First-principles data

Q: What does DFT-r2SCAN give for orthorhombic Zn3AgLa (space group Cmcm)?
A: The density is 7.30 g/cm³, the cohesive energy (E_coh) is 2.56 eV per atom and the total DOS at the Fermi energy is 0.76 per eV per atom.

Task: estimate the DFT-HSE06 result for triclinic ZnK3RbO3 (space group P1).
Answer: calculated Eg 3.0 eV

Q: What does LDA against the same mixture give for Cs2Ce(PO4)2 (space group P-3m1) (compare: mixture)?
A: The LDA energy relative to the mixture of competing phases is -19 meV atom⁻¹.

Task: estimate the DFT-r2SCAN result for tetragonal CsClO4 (space group P42/nmc).
Answer: magnetic moment per atom 0.0 Bohr magnetons per atom

Q: What does r²SCAN+U give for KNiBO3 (space group P213)?
A: The shear elastic modulus is 25 GPa and the elastic modulus (E) is 68 GPa.

Q: What does optB86b-vdW give for rhombohedral LuOCl (space group R-3m)?
A: The volume per atom is 18 A^3/atom.

Q: What does DFT-r2SCAN give for Li3Bi (space group R3m)?
A: The volume per atom is 20 A^3/atom.

Q: What does r²SCAN+D4 give for triclinic C5H8O4Se2 (space group P1)?
A: The density is 2.30 g/cm³ and the formation energy with respect to competing phases is 288 meV atom⁻¹.

Task: estimate the DFT-HSE06 result for CrO (space group R-3m).
Answer: enthalpy of formation -1.9 eV per atom

Task: estimate the r²SCAN with spin-orbit coupling in second variation result for trigonal OsCrCeO6 (space group P-31c).
Answer: r2SCAN m_orb at the site with the largest local moment -0.031 μ_B

Q: What does DFT-r2SCAN give for U9C3P2S4 (space group P-3m1)?
A: The calculated Eg is 0.0 eV.

Task: estimate the DD-RSH-CAM with spin-orbit coupling result for Nowotny–Juza ZnLiP.
Answer: calculated Eg 1.9 eV
Experiment gives it a band gap of 2.04 eV (half-Heusler).

Q: What does optB86b-vdW give for SnO (space group P213)?
A: The magnetic moment per atom is 0.0 Bohr magnetons per atom.

Q: What does DFT-r2SCAN give for triclinic S4P2F12 (space group P-1)?
A: The enthalpy of formation is -2.1 eV per atom.

Q: What does r²SCAN+D4 give for triclinic (C2H7N)(C2N2S4) (space group P1)?
A: The calculated Eg is 2.6 eV.

Task: estimate the r²SCAN+rVV10 result for MnCrSi2N4 (space group P21).
Answer: volume per atom 11 A^3/atom

Task: estimate the DFT-PBE result for tetragonal Y2O2Te (space group I4/mmm).
Answer: volume per atom 19 A^3/atom

Q: What does r²SCAN+U fit to orders, Monte Carlo give for monoclinic FeF4 (space group P21/c) (transition: Néel)?
A: The Néel temperature from energy mapping is 32 K.

Task: estimate the DFT-r2SCAN result for monoclinic CdSeO3 (space group P21/c).
Answer: magnetic moment per atom 0.0 Bohr magnetons per atom

Task: estimate the rev-vdW-DF2 result for monoclinic OsTl2KO6 (space group C2/m).
Answer: density 6.52 g/cm³, formation energy with respect to competing phases 85 meV atom⁻¹ and total DOS at the Fermi energy 0.25 per eV per atom

Q: What does r²SCAN+rVV10 give for rhombohedral Mo3Sn2O8 (space group R3m)?
A: The shear elastic modulus is 33 GPa and the elastic modulus (E) is 82 GPa.

Task: estimate the DFT-r2SCAN result for tetragonal ThCrLaN4 (space group I4mm) (remark: the magnetic order is undecided).
Answer: magnetic moment per atom 0.0 Bohr magnetons per atom

Task: estimate the DFT-r2SCAN result for cubic InPt2Li (space group Fm-3m).
Answer: calculated Eg 0.0 eV

Q: What does DFT-r2SCAN give for monoclinic ordered PdIn0.5Ga0.5 (space group P21)?
A: The enthalpy of formation is -0.6 eV per atom.